Computed values

[PBEsol] MgCd3O4 [P-4m2] (remark: without LO-TO splitting): top zone-centre optical mode = 522 cm^-1
[PET-MAD-S 1.6+D3(BJ) (machine-learned potential)] ordered Cd0.5Hg0.25Zn0.25Te [P3m1, #156] (remark: without LO-TO splitting): top zone-centre optical mode = 188 cm^-1
[PBEsol] TaWNbRu [F-43m, #216] (remark: without LO-TO splitting): top zone-centre optical mode = 247 cm^-1
[HSE06] LaRuRhP2 [I-4m2, #119] (remark: without LO-TO splitting): top zone-centre optical mode = 414 cm^-1
[r²SCAN] SrPbCu2P2 [P-3m1, #164] (remark: without LO-TO splitting): top zone-centre optical mode = 268 cm^-1
[SevenNet-l3i5 (machine-learned potential)] RbMg2BO3Br2 [R32, #155] (remark: without LO-TO splitting): top zone-centre optical mode = 1208 cm^-1
[MACE-MPA-0 (machine-learned potential)] GeS2 (germanium disulfide) [I-42d, #122], under uniaxial strain of +1.2% in the [110] direction (remark: without LO-TO splitting): top zone-centre optical mode = 351 cm^-1
[PET-OMAD-S (machine-learned potential)] Ta3GeC [Cmcm, #63] (remark: without LO-TO splitting): top zone-centre optical mode = 742 cm^-1
[SevenNet-l3i5 (machine-learned potential)] RbAg2H2F [I4/mmm, #139] (remark: without LO-TO splitting): top zone-centre optical mode = 1502 cm^-1
[PET-OMAD-S (machine-learned potential)] Ba2ZrTaO6 [Fm-3m] (remark: without LO-TO splitting): top zone-centre optical mode = 758 cm^-1
[PBEsol] Al8P4As3Sb [P3m1] (remark: without LO-TO splitting): top zone-centre optical mode = 454 cm^-1
[PBEsol] BeHg3S2Se2 [Fmm2], +2% biaxial strain in the (001) plane, other dimensions held (remark: without LO-TO splitting): top zone-centre optical mode = 493 cm^-1